Computed values

Compound, Symmetry, System, Functional, Remark, Result
Pt2CoPdNi4Si4, Fmm2, -, r²SCAN, -, atomic volume 12.2 Å3/atom
Mo1 O5 W1, C2/c, -, r²SCAN, -, crystallographic density Dx 7.067 g/cc; avg. NN distance rNN 1.897 Å; unit-cell parameter a 8.447 Å; b-axis length 6.062 Å; c lattice constant 7.379 Å; lattice parameter β (conventional cell) 116.5 deg
bcc V, -, -, AM05, -, electronic density of states near the Fermi level (within about 0.2 eV) 1.743 states/eV per atom; mean Fermi velocity ⟨vF⟩ 4.060 10⁵ m/s
hexagonal SrNiO3, P63/mmc, at a pressure of 9 GPa, GGA-PBEsol, doubtful: two programs disagree under PBEsol, reflectance R at λ = 589 nm 41.10 %; real part of the complex refractive index at 589 nm 3.924; k at 589 nm 1.550; k at 193 nm 1.113
Hf3 Ir2 Nb3 Ru4, P4/mmm, -, r²SCAN, -, atomic volume 16.5 Å3/atom
Sb2 Tl1, P6/mmm, -, r²SCAN, -, crystallographic density Dx 8.537 g/cc; avg. NN distance rNN 3.225 Å; unit-cell parameter a 5.556 Å; c lattice constant 3.259 Å; mean distance d_avg of the 11 nearest atoms from the Sb site 3.430 Å
TiRuFe2, P4/mmm, on the lattice of VRuFe2, GGA-PBEsol, -, computed band-gap energy 0.00 eV
Pt1 S6 Sn2, -, freestanding sheet, HSE, doubtful: it includes the strain energy of another functional's geometry, E_f -0.44 eV atom⁻¹